Computed values

crystal & symmetry & system & lab value & functional & remark & result \\
\hline
Fr$_{2}$TeS$_{2}$ & #36 & - & - & PBEsol & - & electron effective mass m* 0.55 m_0 \\
La3Pd4 & R-3 & Ba substituting for La, 1 in 12 & - & PBEsol & - & electronic density of states near the Fermi level (within about 0.4 eV) 0.561 states/eV per atom \\
Na$_{4}$Ag$_{2}$PSb & #38 & neutral vacancy on the Sb sublattice, 32-atom cell, from the pure elements & - & PBEsol+D3(BJ) & doubtful: it includes the strain energy of another functional's geometry & formation enthalpy 2.7 eV \\
AuSnBi$_{2}$ & #59 & - & - & HSE06 & - & calculated bandgap energy 0.0 eV \\
SrAu$_{2}$AgAl$_{2}$ & #164 & - & - & r²SCAN+rVV10 & - & electronic density of states near the Fermi level (within about 0.2 eV) 0.324 states/eV per atom \\
tetragonal zircon BiVO$_{4}$ & #141 & - & - & HSE06 & - & ΔE$_{f}$ -2.0 eV/atom \\
hashemite (BaCrO$_{4}$) & - & - & band gap = 2.6 eV & HSE06 & - & calculated bandgap energy 4.5 eV \\
Li$_{4}$Pb$_{2}$SnGeS$_{4}$Se$_{4}$ & #3 & - & - & AM05 & doubtful: it includes the strain energy of another functional's geometry & ΔE$_{f}$ -0.7 eV/atom \\
Fe$_{2}$Pt & #227 & neutral antisite Fe on the Pt sublattice, 24-atom cell, Pt-rich & - & PET-OMat-S (machine-learned potential) & - & formation enthalpy 0.8 eV \\
Mg$_{4}$Pt$_{2}$Ag(10-11) surface & #166 & 11.5 Å film & - & r2SCAN & - & work function φ 3.5 eV \\
HfMoN$_{2}$ & #187 & - & - & LDA & - & electronic density of states near the Fermi level (within about 0.4 eV) 0.433 states/eV per atom \\
YbB$_{2}$ & #191 & C-for-B substitution, 1 in 36 & - & r2SCAN & doubtful & energy of substitution 0.2 eV \\